Q: What does r2SCAN+D3(BJ)-ATM give for a neutral vacancy on the Ir sublattice in orthorhombic IrRh3 (Pmmm, #47) (32-atom cell, Ir-rich growth conditions)?
A: The ΔEf is 1.88 eV.